Computed values

Co3Ni2Ag3 [Cmmm] by vdW-DF-C09 (remark: doubtful: it includes the strain energy of another functional's geometry) → energy relative to the composition-weighted average of Ni5Ag3 and Co5Ag3 in their Cmmm forms 16.89 meV atom⁻¹